We ran r2SCAN shifted to the HSE06 gap + spin-orbit coupling on PbCa2Cl6 in P-31m and found that its direct absorption edge (α = 1 μm⁻¹) is 4.34 eV, its theoretical optical absorption onset relative to Eg is 0.09 eV, its direct absorption edge (α = 10 μm⁻¹) is 4.60 eV, its 589 nm absorption coefficient due to k-conserving transitions is 0.00 per μm and its η_max of an ideal 0.5 μm thick solar cell (direct transitions only) is 0.0 %.